HfZrRuPtSb2 (Pmm2) was studied in DFT-r2SCAN, where its shear modulus equals 69 GPa and its Young's modulus equals 180 GPa.